Computed values

Calculations on alpha-SnO ((100) plane strained biaxially by +1.6%) with LDA yield a lowest optical phonon at the zone centre (negative if imaginary) of 111.8 cm⁻¹.

With PBE+D3(BJ), we obtain for WSSe in P-3m1 (-1.2% uniaxial strain along [1-100]) a lowest optical phonon at the zone centre (negative if imaginary) of 27.87 cm⁻¹.

Calculations on Zn₂AsBr in R3m (+0.75% shear, axes [0001] and [11̄00]) with optB88-vdW yield a lowest optical phonon at the zone centre (negative if imaginary) of 49.07 cm⁻¹.

Experimentally, unstrained BaZrO3 (Pm-3m) has an electronic permittivity of 4. With PBE, we obtain for cubic BaZrO$_3$ in #221 ((001) plane strained biaxially by +1.5%) a lowest optical phonon at the zone centre (negative if imaginary) of 71.35 cm⁻¹ and a mean electronic relative permittivity of 4.883.

With PET-OMAD-S (machine-learned potential), we obtain for Al$_3$Sn intermetallic in #12 a lowest optical phonon at the zone centre (negative if imaginary) of 34.20 cm⁻¹.

Calculations on Y$_2$Sc$_2$GaN$_5$ (yttrium scandium gallium nitride) in #160 with PET-OMAD-S (machine-learned potential) yield a lowest optical phonon at the zone centre (negative if imaginary) of 79.52 cm⁻¹.

With PET-OMat-S (machine-learned potential), we obtain for FeCoNi$_2$ intermetallic in #65 a lowest optical phonon at the zone centre (negative if imaginary) of 120.8 cm⁻¹.

With PBEsol, we obtain for 3R-CaSi$_2$ in #166 a lowest optical phonon at the zone centre (negative if imaginary) of 170.1 cm⁻¹.

With SevenNet-l3i5 (machine-learned potential), we obtain for ordered CaZr$_{0.5}$Ti$_{0.5}$O$_3$ in #87 a lowest optical phonon at the zone centre (negative if imaginary) of -146.7 cm⁻¹.

With PBE, we obtain for CaMg2Sb2 in P-3m1 (+2.4% uniaxial strain along [1-100], other dimensions held) a lowest optical phonon at the zone centre (negative if imaginary) of 72.02 cm⁻¹.

With PET-OMAD-S (machine-learned potential), we obtain for TiPtSi2 in Pmn21 a lowest optical phonon at the zone centre (negative if imaginary) of 100.4 cm⁻¹.

Calculations on CdZn3S4 in P3m1 (+1.5% biaxial strain in the (10-10) plane, other dimensions held) with PBE yield a lowest optical phonon at the zone centre (negative if imaginary) of 44.30 cm⁻¹ and a mean electronic relative permittivity of 6.015.

Calculations on CsInCl2 in Cmcm with PET-OMat-S (machine-learned potential) yield a lowest optical phonon at the zone centre (negative if imaginary) of -46.11 cm⁻¹.

Calculations on PbZrO3 in P4mm (+0.75% biaxial strain in the (001) plane) with PBEsol yield a lowest optical phonon at the zone centre (negative if imaginary) of -61.98 cm⁻¹.

With PBEsol, we obtain for Na$_2$TiCl$_6$ (sodium titanium chloride) in #225 a lowest optical phonon at the zone centre (negative if imaginary) of -78.29 cm⁻¹, a mean electronic relative permittivity of 3.858, a long-wavelength refractive index (mean over directions) of 1.964 and a birefringence (extraordinary less ordinary index) of 0.000.

Calculations on VHI in #194 with PET-OMat-S (machine-learned potential) yield a lowest optical phonon at the zone centre (negative if imaginary) of -66.38 cm⁻¹.